First-principles data

- SiMe4 adsorbed on Ir(111), with a quarter layer of O in fcc hollows (2×2), coverage 0.98 per nm², intact: r²SCAN+rVV10 shortest bond from adsorbate H to surface Ir 1.95 Å, largest change in C-H bond length on adsorption 0.041 Å, largest change in Si-C bond length on adsorption 0.033 Å